Calculated properties

ordered Sc0.125Al0.875N (space group Cm), substitutional Nb on the Al site, ordered alloy, Wyckoff position 2a, coordinated by 4 N at an average distance of 1.91 Å
functional: r²SCAN with HSE06 band edges
remark: such peaks were too low in GaN
photoluminescence peak energy for radiative recombination of a valence-band hole with the defect in charge state +1: 2.19 eV

Ga3AlP4 (space group P-43m), B on P's site, an ordered alloy
functional: r²SCAN with HSE06 band edges
remark: such peaks were too low in GaN
free-to-bound emission peak (radiative electron capture, initial q = -1): 1.16 eV

rhombohedral YOF (space group R-3m), interstitial Ag
functional: r²SCAN with HSE06 band edges
remark: a lower state may be missing; such peaks were too low in GaN
photoluminescence peak energy for radiative recombination of a valence-band hole with the defect in charge state -1: 3.73 eV

ordered Mg0.5Zn0.5Se (space group P-4m2), substitutional Na on the Zn site, chemically ordered alloy
functional: r²SCAN+rVV10 with HSE06 band edges
remark: such peaks were too low in GaN; this method missed its lab check on levels
free-to-bound emission peak (radiative electron capture, initial q = 0): 1.82 eV

Ge4SeS3 (space group P-1), Ti on Ge's site, an ordered alloy, on the 2i site with 3 S neighbours at a mean 2.44 Å
functional: r²SCAN+rVV10 with HSE06 band edges
remark: such peaks were too low in GaN; this method missed its lab check on levels
free-to-bound emission peak (radiative electron capture, initial q = +1): 0.78 eV